Calculated properties

the reaction TiCpNCl* → TiCpCl* + N* on N/Ti-terminated TiN(100) / RPBE//rev-vdW-DF2 / forward activation barrier from the adsorbed reactant 2.64 eV